{"compound": "gas-phase dissociative electron attachment e⁻ + HfF(NMe2)3 → HfF(NMe2)2⁻ + NMe2", "method": "PBE0-D3(BJ)//ωB97X-D3(BJ)", "remark": "not checked against measurements", "thermochemical threshold energy at 0 K [eV]": 3.62}